{"formula": "As substituting for Si at the Σ3 (112)[1-10] symmetric tilt grain boundary in diamond-cubic Si", "case": "substituting for Si 0.5 Å from the boundary plane, charge 0, one solute atom per 1.45 nm²", "xc": "DFT (r2SCAN)", "remark": "not checked against measurements; a carrier is delocalized, so it depends on the cell's size", "solute segregation energy, referenced to a substitutional site in bulk Si (negative values favour segregation) [eV]": -0.10}